Calculated properties

Formula  Space group  Functional  Remark  Excess enthalpy over a mechanical mixture of C2/m Li$_5$InO$_4$ and C2/m Na$_5$InO$_4$ [meV atom⁻¹]
Na$_3$Li$_2$InO$_4$  No. 5  DFT-r2SCAN  doubtful: the cell and its end members may not have kept one structure  59.58